First-principles data

r2SCAN with hybrid band edges gives a Hf₀.₈B₀.₂O₁.₃₈N₀.₃₅/gallium nitride gate stack (remark: a learned potential made the glass) a hole barrier of 0.274 eV.
r2SCAN+rVV10 with HSE06 band edges gives Ibam SiSe2(100) on Pmn21 Cu2ZnSiS4(110) a valence offset (film less substrate) of -0.90 eV and a conduction offset (film less substrate) of -0.94 eV.
r2SCAN+rVV10 with HSE06 band edges predicts that a bilayer with phosphorene on top of titanium nitride bromide (remark: unreliable, as it has next to no gap) has an electron barrier from the lower sheet into the upper of 0.906 eV.
r2SCAN+rVV10 gives bilayer ZrNBr (remark: this method failed a lab check: normal stiffness) a normal stiffness of 50.0 GPa/nm.
r2SCAN with HSE06 band edges predicts that ScGa on ZnO(10-10) (remark: this method failed its lab check) has an electron barrier of -0.45 eV and a hole barrier of 2.95 eV.
HSE06 predicts that Bi in place of Si at the interface of MoSi2(001) on Si(110) (1.59×10¹⁴ per cm²) (remark: an idealized interface; the same calculation in r2SCAN failed its lab check) has a shift of the electron barrier (doped less clean) of -0.26 eV.
r2SCAN+rVV10 gives the interface between palladium(111) and strontium oxide (110) (remark: this method failed a lab check: a work of adhesion's change between two substrates) a work of separation of 1.56 J/m², a work of adhesion (at most twice the metal's surface energy) of 1.56 J/m² and a contact angle of 100 degrees.
r2SCAN with HSE06 band edges predicts that a gallium contact on AlGaAs₂(001) (remark: this method failed a lab check: a barrier's change between two contacts on one III–V crystal; this method failed a lab check: a barrier's change between two nitrides or other such compounds on Si or Ge) has an electron barrier of 1.08 eV and a hole barrier of 0.66 eV.
r2SCAN+rVV10 predicts that the interface between rhodium(111) and C-terminated tungsten carbide (0001) has a spacing of 1.50 Å.
r²SCAN gives a copper contact on aluminum nitride (0001) an interface energy of 2.18 J/m².
r2SCAN+rVV10 predicts that I-42d CaGeN2(110) on C2/c LaNbO4(22-1) has a work of separation of 1.81 J/m², a shortest distance across of 1.84 Å and an interface dipole of -0.85 eV.
r2SCAN with HSE06 band edges gives an Er₃Si₅ contact on AlGaSb₂(110) (remark: this method failed a lab check: a barrier's change between two contacts on one III–V crystal; this method failed a lab check: a barrier's change between two nitrides or other such compounds on Si or Ge; 4f levels left out) an electron barrier of 0.19 eV and a hole barrier of 0.66 eV.
r2SCAN+rVV10 gives a cubic ZrIr₃(100)/cubic HoNiSb(100) stack (remark: this method failed a lab check: work of separation) a work of separation of 3.69 J/m².
r²SCAN gives a tungsten disilicide contact on O-terminated diamond(001) an interface energy of -1.55 J/m².
r²SCAN gives Te in place of P at the interface of Au(001) on InP(001) (1.43×10¹⁴ per cm²) (remark: the Fermi level reaches a band edge; a lone dopant may differ; an idealized interface; this method failed its lab check on Si and Ge) a shift of the electron barrier (doped less clean) of -0.32 eV.
r2SCAN+rVV10 gives P4/mmm FePt(100) on P63mc InN(10-10) (remark: this method failed a lab check: work of separation) a work of separation of 2.75 J/m².